According to rSCAN, Hf8N5 [P-4m2] (+1.2% uniaxial strain along [001]) has a density of states within about 0.4 eV of the Fermi level of 0.414 states/eV per atom. At the DFT-PBE level, NbSi5C5Sn [Pm, no. 6] shows a density of states within about 0.4 eV of the Fermi level of 0.189 states/eV per atom. According to DFT-PBE, Bi3Cu2Au [P-3m1, no. 164] (at the lattice parameters of AuCu2Sn3) has a density of states within about 0.4 eV of the Fermi level of 0.400 states/eV per atom. According to DFT-PBEsol, GaPt8Sc2Sb [R3m, no. 160] has a density of states within about 0.4 eV of the Fermi level of 0.460 states/eV per atom. At the DFT (LDA) level, W6C5 [C2/m] shows a density of states within about 0.4 eV of the Fermi level of 0.341 states/eV per atom. At the DFT-PBE level, Cr7WN8 [P3m1, no. 156] (at the lattice parameters of WMo7N8) (remark: doubtful) shows a density of states within about 0.4 eV of the Fermi level of 0.765 states/eV per atom. At the PBE+D3(BJ) level, MoNbS3Se [P3m1, no. 156] (external pressure of 6 GPa) (remark: doubtful) shows a density of states within about 0.4 eV of the Fermi level of 0.358 states/eV per atom. According to DFT-PBEsol, Ni2Co3Si10 [C2/m, no. 12] has a density of states within about 0.4 eV of the Fermi level of 0.222 states/eV per atom. According to DFT-r2SCAN, MoNbGe2Si2 [Pm, no. 6] (biaxially strained by +0.75% in the (001) plane) has a density of states within about 0.4 eV of the Fermi level of 0.317 states/eV per atom, an energy relative to the unstrained cell of 1.833 meV/atom and a mean in-plane stress, positive in tension of 2.570 GPa. According to vdW-DF-C09, HfTa2Nb4N7 [Cm] (-0.5% biaxial strain in the (001) plane) has a density of states within about 0.4 eV of the Fermi level of 0.359 states/eV per atom. At the r²SCAN+rVV10 level, Pt4S3Se5 [P3m1] shows a density of states within about 0.4 eV of the Fermi level of 0.171 states/eV per atom. According to DFT (LDA), ZrSiCSn [P3m1, no. 156] (at the lattice parameters of GeSiCSn) has a density of states within about 0.4 eV of the Fermi level of 0.576 states/eV per atom. According to GFN1-xTB (tight binding), Mo3TaSe8 [P-6m2, no. 187] (biaxially strained by +0.8% in the (0001) plane) has a density of states within about 0.4 eV of the Fermi level of 0.288 states/eV per atom, an energy relative to the unstrained cell of 1.334 meV/atom and a mean in-plane stress, positive in tension of 1.247 GPa. According to DFT-PBE, AlMn3C [Pm-3m, no. 221] (magnetic moments reversed on every other (111) plane) has a density of states within about 0.4 eV of the Fermi level of 0.828 states/eV per atom, a largest spin moment on one atom of 1.536 μB and an energy relative to the ferromagnetic start of 8.28 meV per Mn atom. As measured, AlMn3C (perovskite type, Pm-3m) has an ordered moment of 1.25 μB (for Mn). At the DFT-PBEsol level, Co3Al [P-3m1] shows a density of states within about 0.4 eV of the Fermi level of 1.002 states/eV per atom and a largest spin moment on one atom of 1.659 μB. According to MS2, Ga4Fe [Im-3m, no. 229] (remark: doubtful) has a density of states within about 0.4 eV of the Fermi level of 0.542 states/eV per atom.